[PW91] S2Se2TaV, 2D slab (remark: doubtful): work function φ = 4.83 eV